crystal  system  theory  remark  bulk stress σxx at the same strain (x along the 6.93 Å in-plane cell edge, tension positive) [GPa]  in-plane stress σ orthogonal to the 6.93 Å cell vector (bulk reference at the same strain, + tensile, − compressive) [GPa]  magnitude of the in-plane shear stress along the 6.93 Å cell edge in the bulk crystal at the same strain [GPa]
a free-standing (111) film of 5 cation layers cut from polar orthorhombic (Pca21) Hf0.5Zr0.5O2  polar axis c, Hf and Zr in alternate planes, at -3% biaxial strain, bare, faces named by its polarization as cut  r2SCAN+rVV10  not checked against measurements  -12.90  -14.96  1.14